Calculations on CuPd3O8 [C2/m] with r2SCAN+rVV10 yield a number of electrons in occupied 3d states per Cu atom of 8.9, a mean energy of the filled copper 3d states measured from the valence band edge of -3.96 eV, a number of electrons in occupied 4d states per Pd atom of 7.8, a mean energy of the filled palladium 4d states measured from the valence band edge of -3.96 eV, a number of electrons in occupied 2p states per O atom of 4.7 and a mean energy of the filled oxygen 2p states measured from the valence band edge of -3.48 eV. Calculations on tetragonal La5PtCu2 [No. 140] with r2SCAN yield a number of electrons in occupied 5d states per La atom of 2.3, a centre of gravity of the occupied La 5d states with respect to the Fermi energy of -1.57 eV, a number of electrons in occupied 4f states per La atom of 0.1, a centre of gravity of the occupied La 4f states with respect to the Fermi energy of -1.49 eV, a number of electrons in occupied 5d states per Pt atom of 8.9 and a centre of gravity of the occupied Pt 5d states with respect to the Fermi energy of -3.46 eV.